{"formula": "Pb2ZrTiO6", "sg": "R3m", "case": "Mn on Ti's site", "xc": "HSE06", "remark": "this charge state isn't settled", "nearest-neighbor Mn-O distance (charge state -2) [Å]": 2.08, "off-center displacement of Mn (charge state -2) [Å]": 0.04, "nearest-neighbor Mn-O distance (charge state -3) [Å]": 2.09, "off-center displacement of Mn (charge state -3) [Å]": 0.02}